Simulation summary

Task: estimate the PBEsol on r2SCAN+rVV10 geometries result for a slab model of the monoclinic HfO2 (-111) surface (P21/c, free-standing, 6 cation layers) (2×1 in-plane supercell, bare slab, 2 La replacing Hf plus 1 O vacancy in a 87 Å² cell, dopants in the topmost cation layer) (remark: the same calculation in r2SCAN+rVV10 missed its lab check).
Answer: energy of segregation from the slab's innermost layers (negative when energetically favourable) -1.811 eV per La